Calculated properties

When RbK₂AuO (P4/mmm, tetragonal) is calculated with MACE-MPA-0 (machine-learned potential) (remark: doubtful: the cell and its end members may not have kept one structure), the energy of mixing from K3AuO and Rb3AuO in the Pm-3m structure is 3.966 meV/atom.